Pb8Se3Te5 (P2/m), neutral Te vacancy (site 1 of 3), 32-atom cell, from the pure elements by DFT (LDA) (remark: doubtful: it includes the strain energy of another functional's geometry) => ΔE_f 2.43 eV
ScInO (R-3m), (10-11) slab, 11.8 Å thin film by DFT-r2SCAN => surface energy per unit area 0.82 J m⁻²
Y2InN (Cmcm), (001) slab, 7.2 Å thin film by HSEsol => calculated band gap 0.00 eV
Sc3Rh4Zn (R-3m), Hf-for-Sc substitution (14-fold site), site fraction 1/12 by DFT (LDA) => near-Fermi-level density of states (DOS, window half-width ≈ 0.4 eV) 0.309 states/eV per atom
HfRe2 (P63/mmc) by DFT-r2SCAN => near-Fermi-level density of states (DOS, window half-width ≈ 0.4 eV) 0.783 states/eV per atom
CsLiTlBi (R3m), (11-20) slab, 7.3 Å thin film by DFT-HSE06 => nearest-neighbor distance averaged over all atoms 3.113 Å, film thickness t from the outermost nuclear positions 5.798 Å, shortest interatomic contact 2.805 Å
PdNiCu (I4mm), (110) slab, 9.4 Å thin film by DFT-r2SCAN => nearest-neighbor distance averaged over all atoms 2.456 Å, film thickness t from the outermost nuclear positions 7.760 Å, shortest interatomic contact 2.404 Å
Mo3SnS4Se4 (P3m1), As-for-S substitution (site 2 of 4), site fraction 1/12 by r2SCAN+rVV10 => near-Fermi-level density of states (DOS, window half-width ≈ 0.4 eV) 0.197 states/eV per atom
WMo2Ga (P42/mmc) by DFT-r2SCAN => near-Fermi-level density of states (DOS, window half-width ≈ 0.4 eV) 0.400 states/eV per atom, isotropic shear modulus μ (Hill approximation) 134.3 GPa, VRH Young's modulus 342.6 GPa, C11 474.9 GPa, C12 150.8 GPa, C13 135.4 GPa
La3TlC (Pm-3m), neutral La-site vacancy, periodic cell with 35 atoms by HSEsol => near-Fermi-level density of states (DOS, window half-width ≈ 0.4 eV) 0.565 states/eV per atom
Ru4FeIr4 (I4/mmm), (101) slab, 6.8 Å thin film by DFT-PBEsol => surface energy per unit area 3.46 J m⁻²
cotunnite hafnium(IV) oxide (Pnma), (010) slab, 8.2 Å thin film by HISS+SOC => calculated minimum vertical band gap 6.468 eV [measured: bulk HfO2 (phase not stated): smallest direct gap = 5.9 eV]